Calculated properties

Calculations on CoHfTe (F-43m) with r2SCAN, from the Fermi surface yield a mean plasma frequency of 4.18 eV.

With rev-vdW-DF2, we obtain for 3R-NbS2 a volume of 19.3 Å³ per atom.

With r2SCAN meta-GGA, we obtain for rhombohedral Al3Li(0001) surface (#166) a surface energy of 0.81 J/m².

With r2SCAN+rVV10, we obtain for tetragonal TlSe (I4/mcm) a formation energy of -0.37 eV per atom. When it is measured, the formation enthalpy is -14.65 kcal/mol (298 K).

Calculations on cubic ZnCd3Se4 (#215) with strained cells' levels (r2SCAN, without spin-orbit coupling) yield an electrons' deformation potential of 4.6 eV.

With r2SCAN+U, we obtain for IrVO4 (I41md) a shear modulus of 113 GPa and a Young's modulus of 297 GPa.

With r2SCAN meta-GGA, we obtain for Heusler InPt2Sc a bulk modulus of 158 GPa.

With r2SCAN meta-GGA, we obtain for orthorhombic Pt3CaO6(021) surface (#65) an ionization potential of 5.21 eV.

With r2SCAN meta-GGA, we obtain for rhombohedral Y2NS (#166) a density of 5.24 g/cm³, an energy above competing phases of 9 meV/atom, a cohesive energy of 6.10 eV/atom and a states at Fermi level of 0.31 per eV per atom.

With r2SCAN meta-GGA, we obtain for cubic Ni3Zr3Sb4 (#220) a net magnetic moment of 0.00 μB per atom.

Calculations on tenorite (CuO) with r2SCAN+U with the gap of HSE06, with independent particles yield a film's extinction coefficient k at 248 nm of 0.81 and a film's refractive index n at 248 nm of 2.71.

With r2SCAN meta-GGA, we obtain for trigonal Li3C12Te (#164) a volume of 12.0 Å³ per atom.

Calculations on TiO2-B with r2SCAN meta-GGA yield a bulk modulus of 199 GPa. In experiments on TiO2 (phase not stated), the bulk modulus is 208 GPa.

With time-dependent r2SCAN, we obtain for orthorhombic IrOs6Re (#25) a main peak of electron energy loss by TDDFT of 31.4 eV.

With r2SCAN meta-GGA, we obtain for monoclinic Sr2GeI2(100) surface (#12) a surface energy of 0.22 J/m².

With HSE06 hybrid DFT, we obtain for monoclinic TiPt2O6 (#12) a theoretical band gap of 1.86 eV.